crystal; case; functional; remark; result
amorphous ternary oxide containing gallium and zinc in a mole ratio of 1 to 1; "O atom (bonded to 3 Ga; 2.86 Å from the defect) at interstitial H (charge +1; as a hydroxyl; nearest metals Ga at 2.2 Å, Zn at 2.4 Å, Zn at 2.5 Å, Zn at 2.6 Å and Ga at 2.7 Å)"; r2SCAN meta-GGA; "such values missed their lab check; a learned potential made the glass"; "oxygen-17 quadrupolar coupling C_Q 4.84 MHz; quadrupolar asymmetry parameter ηQ 0.50"
TiCp(NMe2)3 adsorbed on α-cristobalite SiO2(101) with 4.9 single silanols per nm²; molecularly adsorbed at 0.61 per nm²; HSE06-D3//r²SCAN+rVV10; the same calculation in r2SCAN+rVV10 missed its lab check; adsorbate binding energy Eb (more negative = stronger binding) -1.09 eV
amorphous HfO2 on amorphous Al2O3; "O atom (bonded to 3 Hf at 2.04 to 2.21 Å; 5.0 Å from the defect's centre; 4.3 Å into the amorphous HfO2 from the interface) at an O vacancy (charge +1; spin moment 1 μB; 1.7 Å into the amorphous HfO2 from the interface) in a stack"; PBEsol ΔSCF on HSE06 geometries; "atoms' shifts narrowly missed their lab check; one small model of the interface; includes a wider rearrangement of the stack; the carrier is trapped on other atoms nearby"; "O 1s initial-state shift referenced to the same atom without the defect 0.95 eV; ΔEB^final(O 1s), screening term only, vs. the same atom without the defect 0.05 eV"
adsorbed SiH2Br2 on the silicon-terminated (210) surface of HfSi (indexed with b < c < a); -; optB88-vdW//rev-vdW-DF2; "the same calculation in rev-vdW-DF2 missed its lab check on binding energies; some starts fell apart, so it may be short-lived"; "Gibbs adsorption energy within the harmonic approximation at 200 °C and 10 Pa -0.73 eV; Gibbs adsorption energy within the harmonic approximation at 300 °C and 10 Pa -0.47 eV; Gibbs adsorption energy within the harmonic approximation at 400 °C and 10 Pa -0.22 eV"